First-principles data

| compound | system | functional | remark | molecular adsorption energy (negative if bound) [eV] |
|---|---|---|---|---|
| clean Ru(0001) | tetrakis(dimethylamido)hafnium adsorbed on a full inhibitor layer of benzenethiol (bound by PhSH → C6H5* + S* + ½ H2; 1.9 per nm²), 1.57 nm² cell | r2SCAN+rVV10 | not checked against measurements | -0.93 |
| amorphous Si3N4, surface groups: 4.3 NH2/nm² + 4.3 NH/nm² | HfCl4 adsorbed on a full inhibitor layer of benzotriazole (bound by benzotriazole + NH2* → C6H4N3* + NH3; 3.4 per nm²), 1.16 nm² cell | optB88-vdW//r2SCAN+rVV10 | not checked against measurements; one patch of a glass that a learned potential made; the slab has a lower form | -0.76 |